free-standing (101) slab of polar orthorhombic (Pca21) Hf0.5Zr0.5O2 with 8 cation layers, peroxo species formed by adding 3 O to each surface of a 37 Å² cell, c-axis polarization, Hf and Zr occupying alternate cation planes
functional: r2SCAN+rVV10
remark: not checked against measurements
mean bond length in cation plane 1 from the P+ surface: 2.140 Å
mean bond length in cation plane 2 from the P+ surface: 2.143 Å
mean bond length in cation plane 3 from the P+ surface: 2.125 Å
mean bond length in cation plane 4 from the P+ surface: 2.112 Å
mean bond length in cation plane 5 from the P+ surface: 2.121 Å
mean bond length in cation plane 6 from the P+ surface: 2.142 Å